Simulation summary

crystal	symmetry	system	functional	DOS within ~0.2 eV of EF [states/eV per atom]
BaCaZn	P4/mmm, no. 123	-	HSE06 hybrid DFT	0.702
Zr2V3Pt	P6_3/mmc, no. 194	(10-10) surface, 4.4 Å thick	r²SCAN+SOC	1.423
Sc2SiSe	Cmcm, no. 63	(010) surface, 10.4 Å thick	HSE06 hybrid DFT	0.326
TiIrGe	Pnma	(001) surface, 14.7 Å film	HSE06 hybrid DFT	0.443